- amorphous Si28B24N54C8H10 cell representing SiBCN with 8 at.% H, one CO2 molecule, bottleneck geometry for a single cell: centre to nearest atom of the empty glass 2.43 Å, shortest guest–glass separation O···H 1.92 Å: PBE0-D3(BJ) on r2SCAN+rVV10 geometries (remark: not checked against measurements; the glass is a bond-switching model; for the intact gas, which may also react with the glass; the gas reacts beyond the saddle) Ea for permeation (highest transition state on the easiest route through the glass vs. the free gas) 0.57 eV, migration energy Em (deepest site to the peak of the lowest-barrier path across the glass) 1.14 eV
- hydroxylated monoclinic HfO2(001), with 7.6 bridging OH per nm², etch step *Hf + *OH + HCl(g) + H2O(g) → *Hf-Cl + H2O(g) + H2O(g) (HCl turning OH into H2O, with H2O as the proton's relay), 1.06 nm² cell: HSE06-D3(BJ)//r2SCAN+rVV10 (remark: not checked against measurements; a better way to the gas may need less) ΔE_des for both gaseous products 1.90 eV